Simulation summary

DFT-LDA predicts that the Mg-Sc-Pd-Zn compound MgScPdZn (space group Imm2, #44) (remark: doubtful: it includes the strain energy of another functional's geometry) has a formation energy referenced to the Fm-3m phases of Sc2PdZn and Mg2PdZn of -40.53 meV atom⁻¹.